DFT results

DD-PBE0 on HSE06 geometries predicts that Os on Al's site in alpha-Al2O3 in R-3c (charge -2, spin 1/2, about C1 symmetry, nucleus: O with 4 Al at 1.84 to 2.01 Å, 3.2 Å from the atom with the most spin) (remark: this charge is never the stable one) has a ¹⁷O isotropic hyperfine coupling constant of -6.03 MHz, an axial component of the ¹⁷O hyperfine tensor, (A∥ − A_iso)/2 of -0.78 MHz, an electric quadrupole interaction constant eQV_zz/h of O-17 of 2.05 MHz and a Voronoi atomic spin population ρ of 0.006 electrons.
optB88-vdW//rev-vdW-DF2 predicts that Si3H8(ads) → SiH3SiHSiH3(ads) + H(ads) on MoSi2(112) (tetragonal, Si termination, F precoverage 14.5 nm⁻²) (slab area 1.24 × 10⁻¹⁴ cm² per cell) (remark: the same calculation in rev-vdW-DF2 missed its lab check on clean surfaces' barriers; the surface itself rearranges; the layer rearranges into a lower form than its reference; the layer has a lower arrangement that the search missed; counts from the reactant's rearranged layer; may include a further rebuilding of the surface) has an intrinsic activation energy of the surface step, from the adsorbed reactant of 1.29 eV.
r2SCAN on r2SCAN+rVV10 geometries gives an O atom (in C6H15O3Ti; bonded to C and Ti) of the adsorbed product of the step O-Ti(OiPr)3* + H2O → O-Ti(OH)(OiPr)2* + iPrOH (earlier: Ti(OiPr)4 binds at O-H and loses OiPr as iPrOH) on amorphous InGaZnO4 with 6.9 OH per nm² (coverage 0.86 per nm²) (remark: one small patch, and a learned potential made the glass; the surface is metastable, as it has a lower form; the product may have lower forms) a net Bader charge of the oxygen atom in the ground state of -1.14 e, a Bader charge of O with the core hole (hole charge included) of -0.70 e and an increase in the adsorbate's Bader electron population with the core hole (an overestimate of the charge transfer) of 0.26.
TASK on r2SCAN geometries predicts that InGaZnO4 (R3m) doped with tungsten to 4.9×10²⁰ atoms/cm³ (4% of the gallium sites) (Ga and Zn separated into different layers, periodic neutral dopants, undoped r2SCAN lattice parameters, site sym. 3m, w/o SOC) (remark: not checked against measurements; another form is close in energy, and other methods may prefer it) has a mean energy of the majority-spin W d level in the conduction band above the valence band edge of 3.92 eV, a lower edge of the majority-spin W d band in the conduction band relative to the VBM of 3.85 eV, an upper edge of the majority-spin W d band in the conduction band, above the VBM of 4.04 eV, a filling of the majority-spin tungsten d level in the conduction band of 0.0 % and a localization on W of the majority-spin W d level in the CB of 54 %.
harmonic transition-state theory on RPBE//rev-vdW-DF2 gives the reaction SiH3N(CH3)2* → N(CH3)2* + SiH3* on Si-terminated IrSi(011) (axes b < a < c) precovered with 7.6 Cl per nm² (slab area 1.57 × 10⁻¹⁴ cm² per cell) (remark: the layer rearranges into a higher form than its reference, and a lower one may exist; may be too fast, as any rise to the separated fragments isn't counted) a log10 of the reactive sticking coefficient at 300 °C, neglecting site blocking by the layer of -39.4.
PBEsol on HSE06 geometries gives Ga on Mg's site next to Sc on Mg's site in MgO in Fm-3m (charge -1, spin 1/2, about C2v symmetry, nucleus: O with 5 Mg at 2.03 to 2.13 Å and 1 Sc at 2.20 Å, 2.2 Å from the atom with the most spin, mean of 2 alike) (remark: not a gapped ground state in this method; the sign means little, as η is near 1) an electric quadrupole interaction constant eQV_zz/h of O-17 of -0.52 MHz.
HSE06 + one-dimensional multiphonon theory gives H in an interstitial position next to substitutional Sn on the Zn site in zinc(II) oxide (total magnetic moment 0 μB for q = +3 and 1 μB for q = +2, metastable configuration at q = +3) (remark: one charge is never the lowest (negative U); the pair isn't bound at some charges; one vibration describes it poorly; the repulsion is overstated; such values missed their lab check badly, and real capture can be far faster) a direct non-radiative multiphonon capture cross-section for holes at 300 K, defect initially in charge state +2 of 4.3e-23 cm², a direct non-radiative multiphonon capture cross-section for holes at 450 K, defect initially in charge state +2 of 7e-22 cm², a hole capture coefficient C_p at 300 K by direct multiphonon capture, initial charge state +2 of 3.9e-16 cm³/s and an E_a(σ_p) near 300 K, q = +2 before capture of 0.20 eV.
r2SCAN+rVV10 predicts that AbC BaC-stacked SnSSe on ZrSe2, with SnSSe ordered Se-Sn-S from the bottom (atomic planes listed from the bottom, A/B/C for anions, layers strained to share one in-plane unit cell) (remark: not checked against measurements) has a calculated band-gap energy of 0.66 eV.
RPBE on rescaled r2SCAN geometries gives one oxygen atom introduced into the amorphous TaC structure (model-averaged, half filling of the ground-state site, ideal triplet O2 gas) (remark: not checked against measurements; the glass itself settled at a site, which makes this unsure; a most stable site has a host atom moved to another place, and a lower one may have been missed; a site's energy may be too low, if the glass itself settled; a learned potential made the glass) a decimal logarithm of the gas-phase pressure in bar at 25 °C of -102.7, a decimal logarithm of the gas-phase pressure in bar at 100 °C of -80.2 and a decimal logarithm of the gas-phase pressure in bar at 400 °C of -40.4.
r2SCAN on r2SCAN+rVV10 geometries gives an In atom (in C2H6In; bonded to 2 C, and to 2 N of the surface) of the adsorbed product of the step N-H* + InMe3 → N-InMe2* + CH4 on Si(100)-(2×1) slab with one NH2 at the same end of every dimer in a row and one H at the opposite end (areal coverage of 0.85 per square nanometer) (remark: the product may have lower forms) a net Bader charge of the indium atom in the ground state of 1.35 e, a Bader charge of In with the core hole (hole charge included) of 1.72 e and an increase in the adsorbate's Bader electron population with the core hole (an overestimate of the charge transfer) of 0.28.
LDA gives ZrO2, polar orthorhombic Pca21 structure, O sublattice 3.12% vacant with no charge compensation (epitaxially constrained to the polar phase's -2% biaxially strained (001) plane, in its own most stable orientation, Zr32O62 cell) (remark: not checked against measurements) a shortest pseudocubic lattice parameter of 4.917 Å, a median of the three pseudocubic lattice parameters of 5.108 Å and a largest pseudocubic lattice parameter of 5.225 Å.
HSE06 predicts that a missing O atom next to substitutional In on the Hf site in m-hafnium dioxide (global-minimum configuration found for each charge state) (remark: the supercell may bias an open shell's anisotropy; not checked against measurements) has an algebraically smallest eigenvalue of P_ij, the elastic dipole tensor, in the +2 charge state with E_F at the valence-band edge (positive if the crystal expands) of 1.0 eV, a middle of the three eigenvalues of the elastic dipole P, charge state q = +2, Fermi level pinned at the VBM, P > 0 for expansion of 3.1 eV and a largest principal value of the elastic dipole tensor in charge state +2 with the Fermi level at the VBM (positive for lattice expansion) of 7.3 eV.